Task: estimate the r²SCAN result for O-substituted wurtzite AlN (anion-site fraction 6.25%) with compensating cation vacancies (cation-site fraction 2.08%) ((0001) film at +1% biaxial strain, Al47N45O3 cell, lowest unconstrained path found for polarization reversal in 48 formula units) (remark: not checked against measurements).
Answer: polarization reversal barrier 76.7 meV per formula unit

Task: estimate the LDA result for wurtzite ZnS with Cd on 8.33% of the cation sites (stress-free, one quasi-random Zn44Cd4S48 cell, uniform polarization reversal through the layered hexagonal structure) (remark: not checked against measurements).
Answer: polarization reversal barrier 346.6 meV per formula unit, ΔE between final and initial polarization states, E_final − E_initial, with dopants kept on their original sites 0.0 meV per formula unit and ½ΔP on switching, c-axis component 65.0 μC cm⁻²

Q: What does HSE06 on r2SCAN+rVV10 geometries give for polar orthorhombic (Pca21) Hf0.5Zr0.5O2 with Al on 3.12% of the cation sites, Gd on 3.12% of the cation sites and compensating vacancies on 1.56% of the O sites (stress-free, one quasi-random Hf15Zr15AlGdO63 cell, lowest unconstrained path found for polarization reversal in 32 formula units) (remark: not checked against measurements)?
A: The polarization reversal barrier is 27.3 meV per formula unit.

Task: estimate the HSE06 on r2SCAN+rVV10 geometries result for Si/Sn co-substituted Pca2₁ HfO2 (Si on 3.12% of cation sites, Sn on 3.12% of cation sites) (unstressed, a single quasi-random Hf30SiSnO64 supercell, uniform P reversal in which polar and spacer layers trade places) (remark: not checked against measurements; may be too low, as this method's own top may lie elsewhere; another path to the same state is lower).
Answer: polarization reversal barrier 15.5 meV per formula unit